Task: estimate the BEEF-vdW on rescaled rev-vdW-DF2 geometries result for subsurface interstitial B under the Si-terminated C49-TiSi2(021) surface (axes a < c < b, 1.2 B atoms/nm², most stable site 2.37 to 4.73 Å deep) (remark: the same calculation in rev-vdW-DF2 missed its lab check on pure metals; the real surface would probably be partly covered by its own adatoms; a host atom moved far off its site).
Answer: E$_{abs}$ = E(host + B) − E(host) − [E(BH$_{3}$, gas) − 3/2 E(H$_{2}$, gas)] 0.41 eV and ΔE vs. B(ads) 1.02 eV

Task: estimate the RPBE on rescaled rev-vdW-DF2 geometries result for atomic hydrogen occupying a subsurface interstice of the stepped Ir(211) facet (1.4 H atoms/nm², lowest-energy site 2.15–4.3 Å below the surface).
Answer: absorption energy of H relative to ½ H$_{2}$(g) (negative = exothermic) 1.11 eV

Task: estimate the RPBE on rescaled rev-vdW-DF2 geometries result for subsurface interstitial S under the Si-terminated PtSi(011) surface (axes b < a < c, 1.3 S atoms/nm², most stable site up to 2.37 Å deep) (remark: the same calculation in rev-vdW-DF2 missed its lab check on pure metals; a host atom moved far off its site; metastable, as a structure with a displaced host atom lies lower).
Answer: E$_{abs}$(S) relative to gas-phase H$_{2}$S minus H$_{2}$ (negative = energetically favorable) 3.37 eV and ΔE vs. S(ads) 3.97 eV

Task: estimate the BEEF-vdW on rescaled rev-vdW-DF2 geometries result for atomic oxygen occupying a subsurface interstice of the stepped Rh(211) facet (O: 1.4 at./nm², strongest-binding site ≤ 2.15 Å deep) (remark: the same calculation in rev-vdW-DF2 missed its lab check on pure metals).
Answer: E$_{abs}$(O) relative to gas-phase H$_{2}$O minus H$_{2}$ (negative = energetically favorable) 2.40 eV and ΔE vs. O(ads) 2.25 eV